monoclinic Pd2PtAl2 (C2); PET-OMat-S (machine-learned potential); softest optical mode frequency at q = 0 (negative if unstable): 16.75 cm-1
monoclinic C12H8N4O2 (C2/m); HISS; calculated electronic band gap: 2.35 eV
tetragonal Co4Ga (I4/m), -3.6% (001) biaxial strain; DFT (LDA); total magnetic moment per atom: 0.91 μB/atom
cubic CrRh2S4 (Fd-3m); DFT-PBEsol; total magnetic moment per atom: 0.00 μB/atom
TlBiF6 (R-3); DFT-r2SCAN; heat of formation: -2.09 eV atom⁻¹
Zr2FeSi2 (C2/m); DFT-r2SCAN; bulk modulus B_0: 166 GPa
monoclinic Pb6S5 (C2/m); PET-OMat-S (machine-learned potential); heat of formation: -0.41 eV atom⁻¹
L10 NiPt (P4/mmm), biaxially strained by +2.4% in the (100) plane, cell otherwise fixed; DFT-r2SCAN; total magnetic moment per atom: 0.65 μB/atom; vs experiment: unstrained NiPt (disordered, Fm-3m): saturation moment per atom = 0.25 μB (disordered, vibrating sample magnetometer)